Compound  Space group  Case  Theory  Remark  Effective mass of electrons [m_0]
hafnium silicate (HfSiO4)  C222_1, #20  lattice fixed to that of GeSiO4  GGA-PBEsol  -  0.54
ordered In0.6Ga0.2Al0.2P  Imm2, #44  -  r²SCAN  -  0.14
barium aluminum tantalate (Ba2AlTaO6)  P4/mmm, #123  -  GGA-PBE  doubtful  0.42
MgO  Fm-3m  at 4.5 GPa  GGA-PBE  -  0.35
cubic calcium zirconate  -  -  WC  -  0.50
GaAlAs2  P3m1  -0.75% biaxial strain in the (0001) plane  GGA-PBE  -  0.07
ordered In0.5Ga0.5S  P6_3mc, #186  +1.5% equibiaxial strain in (0001)  r2SCAN+D3(BJ)  -  0.19
K6ZnSe4  P6_3mc, #186  under biaxial strain of +1.5% in the (0001) plane, other dimensions fixed  GGA-PBE  -  0.28
ordered Hf0.75Zr0.25O2  I-42m, #121  under uniaxial strain of -3% in the [001] direction  GGA-PBEsol  -  0.73
rock-salt cesium fluoride  Fm-3m, #225  at 1 GPa  LDA  -  1.13
SnGeO4  P-421m  -  GGA-PBEsol  -  0.19
yttrium niobate (YNbO4)  Cmmm, #65  at 6 GPa  GGA-PBE  -  0.85
Al3Ga3WO12  R3  -  optB86b-vdW  doubtful  4.92
BaPbHf2O6  I4mm, #107  -  GGA-PBE  doubtful  0.40
ScAlN2  P4/mmm  +1.5% shear strain between [100] and [001]  r²SCAN  -  0.28
CuAlCl2Br2  Cm, #8  +2% axial strain along [010] at fixed cross-section  PBE+D3(BJ)  -  0.40